Simulation summary

YBiTeO6 (P-31c, No. 163), p-type transport
functional: HSE06 + SOC
highest power factor over relaxation time (with a coefficient of at least 100 microvolt per K, 600 K): 16 ×10¹⁰ W/(m K² s)

Y2IrPt3Si4 (P-4m2, No. 115), 193Ir Mössbauer spectrum
functional: r2SCAN meta-GGA
quadrupole splitting (Ir): -2.71 mm/s
field gradient Vzz (Ir): -17.5 ×10²¹ V/m²
field gradient's asymmetry (Ir): 0.00